Simulation summary

Task: estimate the DD-r²SCAN result for a Mo interstitial defect in monoclinic hafnia (No. 14) (overall spin moment 1 μB when the defect charge is -3, 0 μB when it is -4) (remark: one charge is never the lowest (negative U); such values missed their lab check).
Answer: ΔE_rel at q = -3, initial geometry q = -4 1.02 eV, Huang–Rhys factor in charge state -3, starting from the geometry of charge state -4 45, energy of the effective phonon mode at charge -3, 1D configuration coordinate for the -3/-4 transition 18 meV, ΔE_rel at q = -4, initial geometry q = -3 1.06 eV, Huang–Rhys factor in charge state -4, starting from the geometry of charge state -3 49 and energy of the effective phonon mode at charge -4, 1D configuration coordinate for the -3/-4 transition 17 meV